LAK on r2SCAN geometries gives an In atom (bonded to 6 O; 2.78 Å from the defect) at interstitial H (charge -1; as a hydroxyl; nearest metals In at 2.5 Å, In at 2.6 Å, In at 2.7 Å, Zn at 2.8 Å and In at 2.8 Å) in amorphous In-Ga-Zn oxide (In:Ga:Zn = 3:1:1) (remark: such values missed their lab check, which had only other elements; a learned potential made the glass; metals trap two of the electrons, and in HSE06 such forms are almost never as stable as charge +1; includes a lasting rearrangement of the glass) a ¹¹⁵In quadrupolar coupling constant C_Q of -240 MHz.
HSE06 on r2SCAN geometries predicts that an In atom (bonded to 5 O at 2.06 to 2.27 Å) (the lower in coupling of 2 such) in low-density a-InGaZnO₄ (ρ = 5.24 g/cm³) (defect-free, quenched sample 5) (remark: such values missed their lab check, which had only other elements; a learned potential made the glass) has a ¹¹⁵In quadrupolar coupling constant C_Q of 112 MHz.
r2SCAN gives an In atom (bonded to 5 O; 2.79 Å from the defect) at interstitial H (charge -1; as H on metal; nearest metals In at 1.8 Å, In at 2.2 Å, In at 2.8 Å, In at 3.4 Å and In at 3.5 Å) in amorphous In2O3 (remark: such values missed their lab check, which had only other elements; a learned potential made the glass; usually not the lowest form at this charge) a ¹¹⁵In quadrupolar coupling constant C_Q of 149 MHz and an EFG asymmetry parameter η of 0.78.
r2SCAN predicts that an In atom (bonded to 6 O at 2.10 to 2.25 Å) in amorphous InGaO_x (In/Ga = 2/1) (defect-free, quenched sample 2) (remark: such values missed their lab check, which had only other elements; a learned potential made the glass) has a ¹¹⁵In quadrupolar coupling constant C_Q of 143 MHz and an EFG asymmetry parameter η of 0.71.
HSE06 on r2SCAN geometries predicts that an In atom (with a share of the trapped electrons; neighbours O at 2.09, 2.09 and 2.11 Å; nearest metal Ga at 2.61 Å; 2.21 Å from the defect) at an O vacancy holding one H (charge -1; as H on metal; the missing O was bonded to 3 In and 1 Ga; nearest metals In at 2.2 Å, In at 2.2 Å, Ga at 2.6 Å, In at 2.9 Å and In at 3.0 Å) in amorphous multicomponent oxide with In, Ga and Zn cations in a mole ratio of 4:1:1 (remark: such values missed their lab check, which had only other elements; a learned potential made the glass; metals trap two of the electrons, and in HSE06 such forms are almost never as stable as charge +1; includes a lasting rearrangement of the glass) has a ¹¹⁵In quadrupolar coupling constant C_Q of 181 MHz and an EFG asymmetry parameter η of 0.65.
LAK on r2SCAN geometries predicts that an In atom (neighbours O at 2.13, 2.17, 2.18, 2.19, 2.25 and 2.26 Å; nearest metal In at 2.99 Å; 2.72 Å from the defect) at interstitial H (charge +1; as a hydroxyl; nearest metals Zn at 2.5 Å, Zn at 2.6 Å, In at 2.7 Å, In at 2.8 Å and Ga at 2.9 Å) in amorphous In-Ga-Zn oxide (In:Ga:Zn = 1:1:2) (remark: such values missed their lab check, which had only other elements; a learned potential made the glass; includes a lasting rearrangement of the glass) has a ¹¹⁵In quadrupolar coupling constant C_Q of 137 MHz and an EFG asymmetry parameter η of 0.72.
HSE06 on r2SCAN geometries gives an In atom (bonded to 5 O and 1 H; to 6 O without the defect; 2.04 Å from the defect) at an O vacancy holding two H (charge 0; as two H on metals; the missing O was bonded to 2 In, 1 Ga and 1 Zn; nearest metals In at 2.1 Å, In at 2.1 Å, Ga at 2.3 Å, Zn at 2.8 Å and Ga at 3.3 Å) in amorphous multicomponent oxide with In, Ga and Zn cations in a mole ratio of 3:1:2 (remark: such values missed their lab check, which had only other elements; a learned potential made the glass; includes a lasting rearrangement of the glass; the sign means little, as η is near 1) a ¹¹⁵In quadrupolar coupling constant C_Q of 173 MHz.
LAK on r2SCAN geometries predicts that an In atom (bonded to 5 O; 3.72 Å from the defect) at an O vacancy holding two H (charge +2; as one H on metal and a hydroxyl; the missing O was bonded to 3 In; nearest metals In at 1.8 Å, In at 2.2 Å, In at 2.3 Å, In at 3.7 Å and In at 3.7 Å) in amorphous InGaO_x (In/Ga = 3/1) (remark: such values missed their lab check, which had only other elements; a learned potential made the glass) has a ¹¹⁵In quadrupolar coupling constant C_Q of 127 MHz.
LAK on r2SCAN geometries gives an In atom (bonded to 5 O; 3.92 Å from the defect) at an O vacancy holding two H (charge 0; as two H on metals; the missing O was bonded to 2 In and 1 Ga; nearest metals Ga at 1.9 Å, In at 2.1 Å, In at 2.2 Å, Ga at 3.6 Å and In at 3.7 Å) in amorphous In-Ga oxide (In:Ga = 1:1) (remark: such values missed their lab check, which had only other elements; a learned potential made the glass; the sign means little, as η is near 1) a ¹¹⁵In quadrupolar coupling constant C_Q of 150 MHz.
HSE06 on r2SCAN geometries gives an In atom (with a share of the trapped electrons; neighbours O at 2.09, 2.18, 2.24 and 2.38 Å; nearest metal In at 2.80 Å; 2.05 Å from the defect) at an O vacancy holding one H (charge -1; as H on metal; the missing O was bonded to 3 In; nearest metals In at 2.1 Å, In at 2.1 Å, In at 2.3 Å, In at 3.5 Å and Zn at 3.5 Å) in amorphous InZnO_x (In/Zn = 1/5) (remark: such values missed their lab check, which had only other elements; a learned potential made the glass; it may ionize in a larger cell; metals trap two of the electrons, and in HSE06 such forms are almost never as stable as charge +1) a ¹¹⁵In quadrupolar coupling constant C_Q of 405 MHz and an EFG asymmetry parameter η of 0.62.
r2SCAN gives an In atom (bonded to 5 O; 3.44 Å from the defect) at interstitial H (charge -1; as H on metal; nearest metals In at 1.9 Å, In at 1.9 Å, Zn at 3.0 Å, Ga at 3.3 Å and In at 3.4 Å) in amorphous multicomponent oxide with In, Ga and Zn cations in a mole ratio of 2:2:1 (remark: such values missed their lab check, which had only other elements; a learned potential made the glass; usually not the lowest form at this charge) a ¹¹⁵In quadrupolar coupling constant C_Q of -132 MHz and an EFG asymmetry parameter η of 0.46.
r2SCAN predicts that an In atom (bonded to 5 O; 3.28 Å from the defect) at an O vacancy (charge +2; the missing O was bonded to 3 In and 1 Zn; nearest metals In at 2.5 Å, In at 2.5 Å, In at 2.6 Å, Zn at 2.7 Å and In at 3.3 Å) in amorphous multicomponent oxide with In, Ga and Zn cations in a mole ratio of 10:1:1 (remark: such values missed their lab check, which had only other elements; a learned potential made the glass) has a ¹¹⁵In quadrupolar coupling constant C_Q of 145 MHz and an EFG asymmetry parameter η of 0.47.
r2SCAN gives an In atom (with a share of the trapped electrons; neighbours O at 2.08, 2.16 and 2.20 Å; nearest metal Zn at 2.57 Å; 4.0 Å from the defect) at interstitial H (charge -1; as a hydroxyl; nearest metals Zn at 2.2 Å, Zn at 2.3 Å, Zn at 2.4 Å, Zn at 2.6 Å and In at 2.8 Å) in amorphous InZnO_x (In/Zn = 1/3) (remark: such values missed their lab check, which had only other elements; a learned potential made the glass; it may ionize in a larger cell; metals trap two of the electrons, and in HSE06 such forms are almost never as stable as charge +1) a ¹¹⁵In quadrupolar coupling constant C_Q of -392 MHz and an EFG asymmetry parameter η of 0.61.
r2SCAN predicts that an In atom (neighbours O at 2.09, 2.09, 2.12, 2.17 and 2.20 Å; nearest metal In at 3.05 Å; 2.41 Å from the defect) at interstitial H (charge +1; as a hydroxyl; nearest metals Zn at 2.4 Å, In at 2.4 Å, In at 2.7 Å, In at 2.8 Å and In at 3.0 Å) in amorphous multicomponent oxide with In, Ga and Zn cations in a mole ratio of 4:2:3 (remark: such values missed their lab check, which had only other elements; a learned potential made the glass) has a ¹¹⁵In quadrupolar coupling constant C_Q of 259 MHz and an EFG asymmetry parameter η of 0.27.
HSE06 on r2SCAN geometries gives an In atom (bonded to 5 O at 2.06 to 2.34 Å) in amorphous multicomponent oxide with In, Ga and Zn cations in a mole ratio of 3:2:1 (defect-free, quenched sample 2) (remark: such values missed their lab check, which had only other elements; a learned potential made the glass) a ¹¹⁵In quadrupolar coupling constant C_Q of -228 MHz.
r2SCAN predicts that an In atom (bonded to 6 O; 3.72 Å from the defect) at an O vacancy holding one H (charge -1; as H on metal; the missing O was bonded to 2 In and 1 Ga; nearest metals Ga at 1.5 Å, In at 1.7 Å, In at 2.3 Å, Ga at 3.8 Å and In at 3.9 Å) in amorphous multicomponent oxide with In, Ga and Zn cations in a mole ratio of 2:1:1 (remark: such values missed their lab check, which had only other elements; a learned potential made the glass; metals trap two of the electrons, and in HSE06 such forms are almost never as stable as charge +1) has a ¹¹⁵In quadrupolar coupling constant C_Q of 234 MHz and an EFG asymmetry parameter η of 0.31.
HSE06 on r2SCAN geometries predicts that an In atom (bonded to 6 O at 2.06 to 2.23 Å) in amorphous In-Zn oxide (In:Zn = 1:1) (defect-free, quenched sample 1) (remark: such values missed their lab check, which had only other elements; a learned potential made the glass) has a ¹¹⁵In quadrupolar coupling constant C_Q of 158 MHz.
r2SCAN predicts that an In atom (bonded to 6 O at 2.09 to 2.27 Å) in amorphous InZnO_x (In/Zn = 5/1) (defect-free, quenched sample 2) (remark: such values missed their lab check, which had only other elements; a learned potential made the glass) has a ¹¹⁵In quadrupolar coupling constant C_Q of -152 MHz and an EFG asymmetry parameter η of 0.65.
LAK on r2SCAN geometries gives an In atom (bonded to 5 O; 3.04 Å from the defect) at an O vacancy holding one H (charge +1; as H on metal; the missing O was bonded to 3 Ga; nearest metals Ga at 1.9 Å, Ga at 2.1 Å, Ga at 2.3 Å, In at 3.0 Å and Ga at 3.4 Å) in amorphous InGaO_x (In/Ga = 1/5) (remark: such values missed their lab check, which had only other elements; a learned potential made the glass) a ¹¹⁵In quadrupolar coupling constant C_Q of -172 MHz.
LAK on r2SCAN geometries predicts that an In atom (with a share of the trapped electrons; neighbours O at 2.23, 2.37, 2.50 and 2.50 Å; nearest metal Zn at 2.98 Å; 2.7 Å from the defect) at interstitial H (charge -1; as a hydroxyl; nearest metals Zn at 2.5 Å, In at 2.7 Å, Ga at 2.8 Å, In at 2.8 Å and In at 3.0 Å) in amorphous In-Ga-Zn oxide (In:Ga:Zn = 1:3:2) (remark: such values missed their lab check, which had only other elements; a learned potential made the glass; metals trap two of the electrons, and in HSE06 such forms are almost never as stable as charge +1; includes a lasting rearrangement of the glass) has a ¹¹⁵In quadrupolar coupling constant C_Q of -271 MHz and an EFG asymmetry parameter η of 0.17.
HSE06 on r2SCAN geometries gives an In atom (neighbours O at 2.04, 2.10, 2.17, 2.29 and 2.34 Å; nearest metal Zn at 3.05 Å; 2.49 Å from the defect) at interstitial H (charge +1; as a hydroxyl; nearest metals In at 2.5 Å, In at 2.6 Å, In at 2.7 Å, In at 2.7 Å and In at 3.0 Å) in amorphous multicomponent oxide with In, Ga and Zn cations in a mole ratio of 5:1:3 (remark: such values missed their lab check, which had only other elements; a learned potential made the glass) a ¹¹⁵In quadrupolar coupling constant C_Q of 316 MHz and an EFG asymmetry parameter η of 0.47.
r2SCAN gives an In atom (bonded to 6 O; 3.52 Å from the defect) at an O vacancy holding one H (charge -1; as H on metal; the missing O was bonded to 1 Ga and 3 Zn; nearest metals Zn at 1.7 Å, Zn at 1.8 Å, Zn at 2.3 Å, Ga at 2.8 Å and In at 3.5 Å) in amorphous multicomponent oxide with In, Ga and Zn cations in a mole ratio of 1:2:1 (remark: such values missed their lab check, which had only other elements; a learned potential made the glass; metals trap two of the electrons, and in HSE06 such forms are almost never as stable as charge +1) a ¹¹⁵In quadrupolar coupling constant C_Q of 140 MHz and an EFG asymmetry parameter η of 0.35.
HSE06 on r2SCAN geometries gives an In atom (neighbours O at 2.10, 2.14, 2.16, 2.18, 2.19 and 2.27 Å; nearest metal Ga at 3.10 Å; 3.06 Å from the defect) at interstitial H (charge +1; as a hydroxyl; nearest metals Ga at 2.4 Å, Ga at 2.5 Å, In at 2.6 Å, In at 2.9 Å and In at 3.1 Å) in amorphous InGaO_x (In/Ga = 1/2) (remark: such values missed their lab check, which had only other elements; a learned potential made the glass; the sign means little, as η is near 1) a ¹¹⁵In quadrupolar coupling constant C_Q of -154 MHz and an EFG asymmetry parameter η of 0.95.
LAK on r2SCAN geometries predicts that an In atom (with a share of the trapped electrons; neighbours O at 2.14, 2.16, 2.21 and 2.21 Å; H at 2.37 Å; nearest metal In at 3.00 Å; 2.37 Å from the defect) at an O vacancy holding one H (charge -1; as H on metal; the missing O was bonded to 2 In and 2 Zn; nearest metals Zn at 1.9 Å, Zn at 2.0 Å, In at 2.2 Å, In at 2.4 Å and Zn at 3.3 Å) in amorphous InZnO_x (In/Zn = 1/2) (remark: such values missed their lab check, which had only other elements; a learned potential made the glass; it may ionize in a larger cell; metals trap two of the electrons, and in HSE06 such forms are almost never as stable as charge +1) has a ¹¹⁵In quadrupolar coupling constant C_Q of 213 MHz and an EFG asymmetry parameter η of 0.19.
HSE06 on r2SCAN geometries gives an In atom (bonded to 6 O at 2.10 to 2.45 Å) in amorphous multicomponent oxide with In, Ga and Zn cations in a mole ratio of 2:3:1 (defect-free, quenched sample 2) (remark: such values missed their lab check, which had only other elements; a learned potential made the glass) a ¹¹⁵In quadrupolar coupling constant C_Q of -226 MHz.
HSE06 on r2SCAN geometries predicts that an In atom (bonded to 6 O; 2.58 Å from the defect) at interstitial H (charge +1; as a hydroxyl; nearest metals Zn at 2.5 Å, Zn at 2.5 Å, In at 2.6 Å, Zn at 2.7 Å and In at 2.7 Å) in amorphous multicomponent oxide with In, Ga and Zn cations in a mole ratio of 1:1:4 (remark: such values missed their lab check, which had only other elements; a learned potential made the glass; includes a lasting rearrangement of the glass) has a ¹¹⁵In quadrupolar coupling constant C_Q of 254 MHz.
LAK on r2SCAN geometries predicts that an In atom (bonded to 6 O at 2.14 to 2.32 Å) in amorphous multicomponent oxide with In, Ga and Zn cations in a mole ratio of 5:1:6 (defect-free, quenched sample 4) (remark: such values missed their lab check, which had only other elements; a learned potential made the glass) has a ¹¹⁵In quadrupolar coupling constant C_Q of -170 MHz.